Simulation summary

Within ωB97X-D3(BJ), gaseous SH (name: sulfanyl radical) is found to have a S–H separation of 1.343 Å.